Crystal & Symmetry & Theory & Formation energy [eV/atom] \\
\hline
PuCm2O5 & R-3m & PBEsol & -3.14 \\
BaPtF$_6$ & R$\bar{3}$, No. 148 & r2SCAN+rVV10 & -2.71 \\
CsAu3Sb2 & R-3m & r2SCAN & -0.24 \\
Cs$_{12}$Cr$_5$O$_{16}$F$_7$ & C2, No. 5 & r2SCAN+U & -2.36 \\
Co$_4$Fe$_5$Ge$_3$O$_{16}$ & Cm, No. 8 & r2SCAN+U & -1.61 \\
Ni$_3$(BO$_3$)$_2$ kotoite & - & r2SCAN & -1.81 \\
PH$_2$Cl & Pnma, No. 62 & r2SCAN+D4 & -0.27 \\
Cu$_3$CrF$_{12}$ & P2$_1$/c, No. 14 & r2SCAN+U & -2.02 \\
KNa2GdBr6 & P21 & r2SCAN+rVV10 & -1.96 \\
Cs$_3$TlTeS & P2$_1$/m, No. 11 & optB86b-vdW & -0.94 \\
Ca$_7$Mg$_6$ & P6/mmm, No. 191 & r2SCAN & -0.03 \\
TiBe$_2$C$_2$ & P$\bar{3}$m1, No. 164 & r2SCAN+rVV10 & -0.57 \\